Simulation summary

Task: estimate the DFT (LDA) result for Sc3S2 (R-3m, No. 166) (-1.5% (10-10) biaxial strain).
Answer: average DOS within approximately ±0.2 eV of the Fermi level 0.973 states/eV per atom

Task: estimate the DFT (LDA) result for YNi2P2 (P4/nmm) (on the lattice of YIr2P2).
Answer: average DOS within approximately ±0.2 eV of the Fermi level 0.401 states/eV per atom

Q: What does DFT-r2SCAN give for Ta2SiGe (Pmc21, No. 26)?
A: The average DOS within approximately ±0.2 eV of the Fermi level is 0.594 states/eV per atom.

Task: estimate the DFT-r2SCAN result for AlCd2O4 (I4/mmm, No. 139).
Answer: average DOS within approximately ±0.2 eV of the Fermi level 0.903 states/eV per atom

Q: What does DFT-r2SCAN give for Pd3MoSi5 (P3m1, No. 156)?
A: The average DOS within approximately ±0.2 eV of the Fermi level is 0.431 states/eV per atom.

Task: estimate the OFR2 result for PtBaTl2O4 (I-4m2, No. 119) (remark: doubtful: a missing or small moment may come from starting with too little spin, or none).
Answer: average DOS within approximately ±0.2 eV of the Fermi level 1.187 states/eV per atom

Q: What does DFT-HSE06 give for Ni3AuSn3 (Cm)?
A: The average DOS within approximately ±0.2 eV of the Fermi level is 0.347 states/eV per atom.

Q: What does LAK give for Pb3Ir2RuSc3 (P-62m, No. 189) (remark: doubtful)?
A: The average DOS within approximately ±0.2 eV of the Fermi level is 0.427 states/eV per atom.

Q: What does DFT (LDA) give for NiSi (nickel monosilicide) (C2/m, No. 12)?
A: The average DOS within approximately ±0.2 eV of the Fermi level is 0.312 states/eV per atom.

Q: What does DFT-PBEsol give for GaB4P4Sb (Imm2, No. 44)?
A: The average DOS within approximately ±0.2 eV of the Fermi level is 0.050 states/eV per atom.

Task: estimate the DFT-PBEsol result for hcp lutetium (uniaxial [11-20] strain of +0.75%).
Answer: average DOS within approximately ±0.2 eV of the Fermi level 1.636 states/eV per atom, mean Fermi velocity ⟨v_F⟩ 3.054 10⁵ m/s, strain-induced change in total energy 0.400 meV/atom and σ_uniaxial (tensile > 0) 0.646 GPa

Q: What does DFT-r2SCAN give for hexagonal diplatinum silicide (strained +1.5% in shear between [1-100] and [11-20])?
A: The average DOS within approximately ±0.2 eV of the Fermi level is 0.198 states/eV per atom, the strain-induced change in total energy is 0.074 meV/atom and the shear stress is 0.118 GPa.